First-principles data

[DD-RSH-CAM] BaPdS₂ in Cmcm, Pm_Pd defect (remark: further charges may be stable; 4f levels left out): transition level above valence band (+1/0) = 1.76 eV, transition level below conduction band (+1/0) = 0.19 eV
[r2SCAN+rVV10 shifted to the HSE06 gap] Tb6IrBr10 in P-1 (remark: 4f levels left out): onset of direct absorption at 10 per μm = 1.75 eV
[r2SCAN+rVV10] La₆Co₂Ir in P3̄1m: elastic constant (C13) = 13.7 GPa
[r²SCAN] NiPt₂Sn₄ in R3̄m: field gradient Vzz (Pt) = -9.47 ×10²¹ V/m², field gradient's asymmetry (Pt) = 0.00